Q: What does r²SCAN give for the (110) surface of Ti2Co in Fd-3m (ending in Ti3Co2 over Ti2Co)?
A: The WF is 3.76 eV.